DFT results

Within r2SCAN, TaVB4 (space group P6/mmm, #191) (1 + 1 superlattice) (remark: doubtful: two programs disagree under PBEsol) is found to have a resistivity from phonons at 300 K (in the basal plane) of 10.25 μΩ cm, a resistivity from phonons at 300 K (along c) of 12.88 μΩ cm and an electron-phonon coupling constant λ of 0.515. ordered Ba0.5Sr0.5IrGe3 (space group Amm2, #38) was studied in r2SCAN, where its density equals 8.354 g/cm³, its mean distance to the nearest neighbour equals 2.629 Å, its lattice constant a equals 6.404 Å, its lattice constant b equals 6.384 Å, its lattice constant c equals 10.16 Å and its mean distance from Ba to its 17 nearest neighbours equals 3.430 Å. In the lab, SiC (4H, P63mc) shows a thermal conductivity of 490 W/(m K) (very high purity, lightly n-type). In the lab, unstrained SiC (4H, P63mc) shows a thermal conductivity of 345 W/(m K) (single crystal, along c, 300 K, semi-insulating). In the lab, unstrained SiC (α, P63mc) shows a thermal conductivity of 490 W/(m K) (in the basal plane). Within PBEsol, silicon carbide (space group P42/mnm, #136) (-1% uniaxial strain along [100]) is found to have a lowest optical phonon at the zone centre (negative if imaginary) of 138.6 cm⁻¹, a mean lattice thermal conductivity at 300 K of 402.6 W/(m K), a lattice thermal conductivity across the c axis at 300 K of 343.2 W/(m K), a lattice thermal conductivity along the c axis at 300 K of 521.5 W/(m K) and a mean lattice thermal conductivity at 300 K with a single isotope of each element of 440.4 W/(m K). Within GFN1-xTB (tight binding), Ge2Sn3 (space group R3m) (+4.5% biaxial strain in the (0001) plane) is found to have a volume of 30.9 Å³ per atom. Within PBEsol, gallium(III) selenide (space group Pbcn, #60) is found to have a density of 6.054 g/cm³, a mean distance to the nearest neighbour of 2.534 Å, a lattice constant a of 9.547 Å, a lattice constant b of 6.471 Å, a lattice constant c of 6.684 Å and a mean distance from the Se site to its 4 nearest neighbours of 2.608 Å. Within evGW0@r2SCAN, Mg6GeO8 (space group Fm-3m, #225) is found to have a calculated band gap of 7.44 eV. Within HSE06, ordered AlP0.5Sb0.5 (space group P-4m2, #115) (-2% biaxial strain in the (110) plane) is found to have a calculated smallest direct gap of 1.119 eV. ordered Na1.5Li0.5Se (space group P-4m2, #115) was studied in r2SCAN, where its volume equals 24.0 Å³ per atom.